Computed values

monoclinic hafnium oxide, Er$_{Hf}$, with the pure elements as reservoirs by r2SCAN with HSE06 band edges (remark: the guest's 4f shell is frozen; not checked against measurements) => formation energy with Fermi level in mid gap 0.91 eV, most stable charge with Fermi level in mid gap -1 e
tungsten disilicide in I4/mmm, No. 139, cleavage fracture on (103) planes, C11b structure, cut between atomic planes 2.00 Å apart, with W and Si outermost on both sides by DFT-r2SCAN => rigid separation energy (at a rigid opening of 0.15 Å) 0.207 J/m², rigid separation energy (at a rigid opening of 0.3 Å) 0.713 J/m², rigid separation energy (at a rigid opening of 0.45 Å) 1.374 J/m², rigid separation energy (at a rigid opening of 0.52 Å) 1.704 J/m², rigid separation energy (at a rigid opening of 0.6 Å) 2.081 J/m², rigid separation energy (at a rigid opening of 0.8 Å) 2.958 J/m²
a-InGaZnO (In:Ga:Zn = 1:3:6), Ga atom (bonded to 4 O; 3.86 Å from the defect) at an O vacancy holding one H (charge +1; as H on metal; the missing O was bonded to 1 Ga and 3 Zn; nearest metals Ga at 1.7 Å, Zn at 2.1 Å, Zn at 2.4 Å, Zn at 2.8 Å and Zn at 3.3 Å) by DFT-r2SCAN (remark: not checked against measurements; a learned potential made the glass; without the cell's charged background, about 0.2 eV higher per unit of positive charge; with the core hole its sign may differ) => initial-state Ga 1s binding-energy shift (relative to its element's mean in the defect-free film) 0.05 eV, initial-state Ga 1s binding-energy shift (relative to the same atom without the defect) 0.09 eV
single Rh adatom at a B-type step on Rh(111) with 50% Ag in the edge row, at every other site by transition-state theory on r2SCAN+rVV10 with PBEsol's prefactor (remark: this method missed its lab check on barriers; the adatom is metastable, as it's lower once it enters or rearranges the surface; the slab's magnetism may be an artefact; the added element's arrangement is assumed) => rate per path of descending the step by a hop (25 °C) 4.1e-10 s⁻¹, rate per path of descending the step by a hop (100 °C) 1e-05 s⁻¹, rate per path of descending the step by a hop (250 °C) 1.0 s⁻¹, rate per path of descending the step by a hop (400 °C) 600 s⁻¹
otherwise chlorine-terminated Si(001) 2x1 surface with rebonded SB-type steps, reaction CH3* + H* → CH4(g) (recombinative desorption) at two neighbouring rebonded atoms at a step's foot (Si-CH3 and Si-H), 4.73 nm² cell by r2SCAN+rVV10 (remark: a state with two lone dangling bonds may have a lower, spin-polarized form) => zero-point correction to the reaction energy (to the separated products) -0.01 eV
α-alumina in R$\bar{3}$c, No. 167, vacancy on the O sublattice, neutral, averaged over directions by PBEsol (partly with r2SCAN force constants) + T-matrix and Boltzmann transport (remark: the same calculation in r2SCAN missed its lab check; a lower structure may have been missed; this charge state may not be the stable one) => lattice thermal conductivity at 300 K (1e17 defects/cm³) 36.5 W/(m K), lattice thermal conductivity at 300 K (1e18 defects/cm³) 36.4 W/(m K), lattice thermal conductivity at 300 K (1e19 defects/cm³) 36.0 W/(m K), lattice thermal conductivity at 300 K (1e20 defects/cm³) 32.7 W/(m K), lattice thermal conductivity at 300 K (1e21 defects/cm³) 21.6 W/(m K)
amorphous InGaZnO4 of low density (5.24 g/cm³), O atom (bonded to 2 Ga and 1 Zn; 3.39 Å from the defect) at interstitial H (charge +1; as a hydroxyl; nearest metals Ga at 2.4 Å, Ga at 2.5 Å, Zn at 2.9 Å, Zn at 3.1 Å and Ga at 3.2 Å) by DFT-r2SCAN (remark: such values missed their lab check; a learned potential made the glass) => quadrupole coupling C_Q of ¹⁷O 4.36 MHz, field-gradient asymmetry η 0.45
amorphous SiO$_{2}$ surface bearing 4.1 OH groups per nm², reaction O-H* + SiHCl3 → O-SiCl3* + H2, 1.45 nm² cell by HSE06-D3(BJ)//r2SCAN+rVV10 (remark: not checked against measurements; one patch of a glass that a learned potential made; the slab has a lower form) => reaction energy (from the separated reactants to the adsorbed products) -1.14 eV, reaction energy (from the separated reactants to the separated products) -1.07 eV, desorption energy of the gaseous product 0.07 eV
O at the (10-11)[1-210] symmetric tilt grain boundary in hcp Ru, 1.52 solute atoms per nm² by DFT-PBEsol (remark: the same calculation in r2SCAN missed its lab check) => segregation energy from its most stable site in bulk Ru (negative if bound) (most stable site) -0.88 eV
Al–Sc co-doped polar o-phase ZrO$_{2}$ (Pca2_1) with Al on 3.12% and Sc on 3.12% of cation sites, compensated by vacancies on 1.56% of O sites, stress-free, one quasi-random Zr30AlScO63 cell by r2SCAN+rVV10 (remark: not checked against measurements) => lattice constant a 5.254 Å, lattice constant b 5.051 Å, lattice constant c 5.080 Å
isolated neutral Ba–Lu diatomic system, lowest electronic state found, spin-unrestricted by scalar-relativistic r2SCAN => expectation value of S² (0.9 Å apart) 0.76, expectation value of S² (1 Å apart) 0.76, expectation value of S² (1.1 Å apart) 0.76, expectation value of S² (1.2 Å apart) 0.75, expectation value of S² (1.3 Å apart) 8.77, expectation value of S² (1.4 Å apart) 8.76
beta-silicon carbide, Hf$_{Si}$, neutral by HSE06 (partly with r2SCAN force constants) + T-matrix (remark: not checked against measurements; from a small supercell, whose images affect the defect strongly) => resonant phonon-scattering frequency 3.5 THz
gas-phase dissociation Sn(hmds)⁺ → Sn + hmds⁺ (rearranged), hmds: bis(trimethylsilyl)amido by ωB97M-V//ωB97X-D3(BJ) (remark: not checked against measurements; an atom's spin-orbit lowering may be too small) => dissociation energy at 0 K 3.06 eV
a-InZnO (In:Zn = 1:3), O atom (bonded to 1 In and 3 Zn; 2.93 Å from the defect) at an O vacancy holding one H (charge -1; as H on metal; the missing O was bonded to 1 In and 3 Zn; nearest metals Zn at 1.5 Å, Zn at 1.8 Å, In at 2.0 Å, Zn at 2.5 Å and Zn at 3.1 Å) by LAK on r2SCAN geometries (remark: such values missed their lab check; a learned potential made the glass; it may ionize in a larger cell; metals trap two of the electrons, and in HSE06 such forms are almost never as stable as charge +1) => quadrupole coupling C_Q of ¹⁷O -1.17 MHz
Ga dangling bond (backed by two As and one O) with Mg in place of the Ga near the interface of Al2O3 on Ga-terminated GaAs(001), 0.7 Å into the GaAs from interface 1, the upper cation-terminated (001) face of GaAs against Al2O3 by DFT-r2SCAN (remark: one site in one model; the defect moves or rebonds away from this site; not checked against measurements) => passivation reaction energy (negative if exothermic) exchanging atoms with hcp Mg and α-Ga (Fermi level at mid-gap of GaAs) -1.97 eV
amorphous TiO$_{2}$ surface bearing 4.1 OH groups per nm², reaction C6H6N* + H2O → aniline + OH* at a full inhibitor layer of aniline (bound by aniline + OH* → C6H6N* + H2O; 2.7 per nm²), 1.46 nm² cell, gas at 10 Pa by transition-state theory on optB88-vdW//r2SCAN+rVV10 (remark: r2SCAN+rVV10 missed its lab check on layers' densities and losses; a lower path may exist; one patch of a glass that a learned potential made) => Arrhenius activation energy of the reaction from the adsorbed state (250 °C) 0.42 eV, log10 of the rate constant of the reaction from the adsorbed state in s⁻¹ (250 °C) 8.5, log10 of the reverse rate constant in s⁻¹ (250 °C) 5.3, log10 of the reaction probability per collision (250 °C) -2.1
CoCl$_{2}$ (10$\bar{1}$4) surface, reaction Co* + Cl* + H2(g) → CoH* + HCl(g) at a top Co atom (originally bonded to 5 Cl), 1.49 nm² cell by rev-vdW-DF2//r2SCAN+rVV10 (remark: not checked against measurements; another spin state is close in energy; its electronic state is in doubt) => reaction energy of the ligand's uptake 1.61 eV
tantalum in Im$\bar{3}$m, No. 229, in tension along [110], other stresses relaxed by DFT-r2SCAN (remark: past the first instability in r2SCAN) => shortest Ta-Ta distance (among the unstrained crystal's neighbours, at the highest stress) 2.7 Å, longest Ta-Ta distance (among the unstrained crystal's neighbours, at the highest stress) 3.87 Å
polar orthorhombic (Pca21) Hf0.5Zr0.5O2 with Al on 12.5% of the cation sites, Ti on 6.25% of the cation sites and compensating vacancies on 3.12% of the O sites, stress-free, one quasi-random Hf13Zr13Al4Ti2O62 cell, single domain, axis 1 the long one and 3 along the polarization as counted from fluorite by DFT-r2SCAN (remark: not checked against measurements; the polar phase is strongly distorted; a more distorted form of the stress-free polar phase is lower; uncertain, as one strain is very soft) => piezoelectric constant d33 -7.8 pm/V, piezoelectric constant d31 -15.2 pm/V, piezoelectric constant d32 1.3 pm/V, piezoelectric constant d15 -18.8 pm/V, piezoelectric constant d24 3.0 pm/V
dissociative ionization of gaseous SeBr(NH$_{2}$) into Se(NH$_{2}$) + Br⁺ + 2 e⁻ by electron impact by B2GP-PLYP-D3(BJ)//ωB97X-D3(BJ) (remark: not checked against measurements) => thermochemical threshold energy at 0 K 13.71 eV
zinc oxide, Li$_{i}$, charge +1 by DFT-PBEsol => distance from Li to O (the 3 nearest O) 1.92 Å, stretching force constant between Li and O (the 3 nearest O) 2.1 eV/Å², distance from Li to Zn (the 3 nearest Zn) 2.40 Å, stretching force constant between Li and Zn (the 3 nearest Zn) 2.8 eV/Å², distance from Li to Zn (the 4th to 6th nearest Zn) 2.46 Å, stretching force constant between Li and Zn (the 4th to 6th nearest Zn) 2.3 eV/Å²
gaseous PO2Cl, name: chlorodioxophosphorus by binary-encounter-Bethe (BEB) theory on Hartree-Fock orbitals with an ωB97M-V threshold (remark: not checked against measurements) => electron-impact ionization rate coefficient (Maxwellian electrons, kT = 2 eV) 4e-17 m³/s, electron-impact ionization rate coefficient (Maxwellian electrons, kT = 3 eV) 5.5e-16 m³/s, electron-impact ionization rate coefficient (Maxwellian electrons, kT = 5 eV) 5.4e-15 m³/s, electron-impact ionization rate coefficient (Maxwellian electrons, kT = 10 eV) 3.8e-14 m³/s
isolated neutral Pd–La diatomic system, lowest electronic state found, positive if the La end is positive by scalar-relativistic r2SCAN => dipole moment (0.35 Å apart) 3.73 D, dipole moment (0.4 Å apart) 3.90 D, dipole moment (0.45 Å apart) 1.20 D, dipole moment (0.5 Å apart) -0.06 D, dipole moment (0.6 Å apart) 0.77 D, dipole moment (0.7 Å apart) 1.80 D
reaction Al(C2H5)2(acac)* → Al(C2H5)(acac)* + C2H5* on Al/Ni-terminated NiAl(110), acac: acetylacetonate by r2SCAN+rVV10//rev-vdW-DF2 (remark: this method puts whole depositions too far uphill) => reaction energy (each species adsorbed separately) 0.07 eV